HfSnSiO6 (P2), +3% uniaxial strain parallel to [010]
functional: HSE06@PBE
calculated energy band gap: 5.30 eV

InGaN2 (R-3m), at 8 GPa
functional: GFN1-xTB (tight binding)
remark: without LO-TO splitting
highest phonon wavenumber at q = 0 (without LO–TO splitting): 389 cm-1

Hf2Pb2N3F3 (Pmmm), 12 GPa
functional: DFT-HSE06
calculated minimum vertical band gap: 0.332 eV

ordered In0.6Al0.4P (Imm2)
functional: GFN1-xTB (tight binding)
θD from elastic constants: 321.6 K